## interstitial H near the interface of HfO2/SiO2 on Si(110), 1.7 Å into the amorphous SiO2 from interface 4, the lower (110) face of Si against SiO2, bonded to 1 O at charge +1, bonded to 2 Hf at charge -1, Fermi level at the VBM of Si, against H2 molecules
r2SCAN results
remark: one site in one model; not checked against measurements
formation energy (charge +1): 0.71 eV

## bare TiN(100), O atom (bonded to C, and to Ti of the surface) of intact adsorbed HCOOH, coverage 0.86 per nm²
PBEsol ΔSCF on r²SCAN+rVV10 geometries results
remark: its lab check passed, but had no case like this; at best metastable, as a reacted form is lower
core-level O 1s binding energy (from the Fermi level, calibrated to one measured line): 532.59 eV